Computed values

transition-state theory on HSE06-D3(BJ)//r2SCAN+rVV10 run on amorphous SiO2 with 4.1 OH per nm², reaction [C5H9O2]* + MoO2Cl2 → Cl* + [C5H9O2]MoO2Cl at a full inhibitor layer of pivalic acid (bound by tBuCOOH + OH* → C5H9O2* + H2O; 2.8 per nm²), less one molecule per cell,, 1.45 nm² cell, gas at 10 Pa (remark: not checked against measurements; one patch of a glass that a learned potential made; the slab has a lower form; with estimated vibrations) finished: log10(net TOF / s⁻¹) at 250 °C, without competing reactions = -11.1, log10(net TOF / s⁻¹) at 400 °C, without competing reactions = -8.9, log10(net TOF / s⁻¹) at 550 °C, without competing reactions = -7.4